Calculated properties

Formula & Symmetry & Case & Method & Remark & Result \\
\hline
ZnMnO$_{2}$ & I-42d & - & r²SCAN+U & - & rms displacement at 298 K (Zn, c) 0.091 Å; rms displacement at 298 K (Zn, perpendicular to c) 0.092 Å; rms displacement at 298 K (Mn, c) 0.099 Å; rms displacement at 298 K (Mn, perpendicular to c) 0.093 Å; rms displacement at 298 K (O, c) 0.092 Å; rms displacement at 298 K (O, perpendicular to c) 0.091 Å \\
Ag3NiF6 & P21/c & - & r²SCAN+U and HSE06 & - & static dielectric constant 8.0 \\
La$_{5}$Ni$_{6}$In$_{11}$ & Cmmm & - & r²SCAN & - & highest phonon frequency 218 cm-1; mean phonon frequency 116 cm-1; Debye temperature of the mean phonon frequency 223 K; widest phonon gap 9 cm-1; zero point energy 21.6 meV/atom; isochoric specific heat at 298 K 0.231 J/(g K) \\
CuAl3As2Se2 & P-4m2 & - & r²SCAN & without LO-TO splitting & highest zone-center phonon frequency 404 cm-1 \\
defect chalcopyrite CdIn$_{2}$Te$_{4}$ & - & - & r²SCAN+rVV10 & - & rms displacement at 298 K (Cd, c) 0.148 Å; rms displacement at 298 K (Cd, perpendicular to c) 0.143 Å; rms displacement at 298 K (In, c) 0.127 Å; rms displacement at 298 K (In, perpendicular to c) 0.135 Å; rms displacement at 298 K (Te, c) 0.127 Å; rms displacement at 298 K (Te, perpendicular to c) 0.128 Å \\
Sb$_{2}$SeS$_{2}$ & C2/m & mobile electrons & HSE06 + SOC & - & highest power factor over relaxation time (300 K) 10 ×10¹⁰ W/(m K² s); highest power factor over relaxation time (600 K) 22 ×10¹⁰ W/(m K² s); highest power factor over relaxation time (900 K) 29 ×10¹⁰ W/(m K² s) \\
BeSnP$_{2}$ & I-42d & - & r²SCAN & - & thermal expansion at 300 K (a) 5.1 ppm/K; thermal expansion at 300 K (b) 5.1 ppm/K; thermal expansion at 300 K (c) 6.4 ppm/K \\
Tl$_{2}$PdCl$_{6}$ & Fm-3m & at T = 300 K & r²SCAN+rVV10 & - & frequency below which heat is carried (50%) 22 cm-1; frequency below which heat is carried (90%) 136 cm-1 \\
Li$_{2}$C$_{6}$H$_{4}$O$_{8}$S$_{2}$·2H$_{2}$O & P-1 & - & r²SCAN and r²SCAN+rVV10 & - & static dielectric constant 4.5 \\
MnTa2O6 & P42/mnm & - & r²SCAN+U and HSE06 & - & strongest infrared line 206 cm-1; strongest infrared line's intensity 3873 km/mol; total infrared intensity 14116 km/mol; highest polar longitudinal frequency 876 cm-1 \\
orthorhombic Sr2MgBiP & No. 36 & hole transport & HSE06 + SOC & - & highest power factor over relaxation time (300 K) 2.9 ×10¹⁰ W/(m K² s); highest power factor over relaxation time (600 K) 10 ×10¹⁰ W/(m K² s); highest power factor over relaxation time (900 K) 19 ×10¹⁰ W/(m K² s) \\
Cs$_{2}$HfS$_{3}$ & Cmcm & at T = 300 K & r²SCAN+rVV10 & - & median speed (heat carriers along the best direction) 1.9 km/s; median lifetime (heat carriers along the best direction) 0.91 ps \\
YAuTe$_{2}$ & Ima2 & - & r²SCAN+rVV10 and r²SCAN & - & mean electronic permittivity 23.13 \\
Zn$_{2}$SnTe$_{4}$ & P-42m & at T = 300 K & r²SCAN+rVV10 & - & frequency below which heat is carried (50%) 34 cm-1; frequency below which heat is carried (90%) 64 cm-1 \\
Cu$_{3}$NbSe$_{3}$S & R3m & p-type carriers & HSE06 + SOC & - & Seebeck coefficient at 900 K (doping 1e+18 per cm³) 698 μV/K; Seebeck coefficient at 900 K (doping 1e+19 per cm³) 500 μV/K; Seebeck coefficient at 900 K (doping 1e+20 per cm³) 310 μV/K; Seebeck coefficient at 900 K (doping 1e+21 per cm³) 146 μV/K \\
Co$_{2}$Al$_{3}$ & I4/mmm & - & PBEsol & - & current weighted mean free path at 300 K 10 nm; size of the currents spin polarisation 0.0 % \\
rocksalt ScSb & - & - & HSE06 + SOC & - & undoped conductivity over relaxation time (300 K) 140 ×10¹⁸ per Ω m s; undoped conductivity over relaxation time (600 K) 140 ×10¹⁸ per Ω m s; undoped conductivity over relaxation time (900 K) 140 ×10¹⁸ per Ω m s \\
hexagonal TmFe4B & No. 191 & - & PBEsol & - & phonon-limited resistivity at 300 K 32.0 μΩ cm \\
Zn4TeSe3 & R3m & - & r²SCAN+rVV10 and r²SCAN & - & largest shear thickness coupling k2 0.0 %; largest clamped film e31f 0.01 C/m²; largest harvesting figure 0 GPa \\
InAl11O17 & P63/mmc & - & r²SCAN & - & highest mode slope 13.9 cm-1/GPa; highest mode Gruneisen parameter 2.24; least Gruneisen parameter of modes from 50 cm-1 -2.1; bulk modulus 169 GPa \\
spinel CdCr$_{2}$O$_{4}$ & Fd-3m & - & r²SCAN+U & - & rms displacement along one axis at 298 K (Cd) 0.074 Å; rms displacement along one axis at 298 K (Cr) 0.059 Å; rms displacement along one axis at 298 K (O) 0.071 Å \\
rhombohedral FeF$_{3}$ & R-3c & at T = 300 K & r²SCAN+U & - & lattice thermal conductivity within one 100 nm grain (a) 4.8 W/(m K); lattice thermal conductivity within one 100 nm grain (b) 4.8 W/(m K); lattice thermal conductivity within one 100 nm grain (c) 6.6 W/(m K) \\
HoMoO4Cl & C2/m & - & r²SCAN & - & highest phonon frequency 1005 cm-1; highest longitudinal phonon frequency at gamma 1004 cm-1; mean phonon frequency 333 cm-1; Debye temperature of the mean phonon frequency 639 K; widest phonon gap 340 cm-1; zero point energy 62.0 meV/atom \\
Ag$_{2}$CdSiS$_{4}$ & I-42m & at T = 300 K & r²SCAN & - & frequency below which heat is carried in 100 nm grains (50%) 33 cm-1; frequency below which heat is carried in 100 nm grains (90%) 170 cm-1 \\
HgGeSe & Pmn21 & - & HSE06 + SOC & - & undoped Seebeck coefficient (300 K) -243 μV/K; undoped Seebeck coefficient (600 K) -138 μV/K; undoped Seebeck coefficient (900 K) -110 μV/K \\
Mg$_{2}$Rh$_{4}$AlGe & P4/mmm & - & r²SCAN & - & highest phonon energy 47 meV \\
Na$_{2}$ZnO$_{2}$ & P2$_{1}$/c & at T = 300 K & r²SCAN & - & frequency below which heat is carried in 100 nm grains (50%) 66 cm-1; frequency below which heat is carried in 100 nm grains (90%) 215 cm-1 \\
Li$_{2}$Ga$_{2}$GeS$_{6}$ & Fdd2 & at T = 300 K & r²SCAN & - & lattice thermal conductivity within one 100 nm grain (a) 1.3 W/(m K); lattice thermal conductivity within one 100 nm grain (b) 0.93 W/(m K); lattice thermal conductivity within one 100 nm grain (c) 0.86 W/(m K) \\
Sc4SeS5 & C2/m & at 300 K & r²SCAN & - & median speed (heat carriers along the best direction) 2.2 km/s; median lifetime (heat carriers along the best direction) 7.8 ps \\
CuMgInTe$_{3}$ & Cm & - & HSE06 + SOC & - & undoped conductivity over relaxation time (best conducting, 600 K) 2.2e-05 ×10¹⁸ per Ω m s; undoped conductivity over relaxation time (best conducting, 900 K) 0.0028 ×10¹⁸ per Ω m s; undoped conductivity over relaxation time (second, 600 K) 1.6e-05 ×10¹⁸ per Ω m s; undoped conductivity over relaxation time (second, 900 K) 0.0018 ×10¹⁸ per Ω m s; undoped conductivity over relaxation time (third, 600 K) 1.2e-05 ×10¹⁸ per Ω m s; undoped conductivity over relaxation time (third, 900 K) 0.0014 ×10¹⁸ per Ω m s \\
In4Sn3O12 & P1 & at 600 K & r²SCAN & - & frequency below which heat is carried (50%) 47 cm-1; frequency below which heat is carried (90%) 181 cm-1 \\
Ga2TiO5 & Cmcm & - & r²SCAN & - & volume 11.1 Å³/atom \\